Calculated properties

rhombohedral BaTiO3, substitutional potassium impurity at the barium site / DFT-r2SCAN / nearest-neighbour K–O distance, charge state +1 2.53 Å / displacement of K from the lattice site in charge state +1 0.13 Å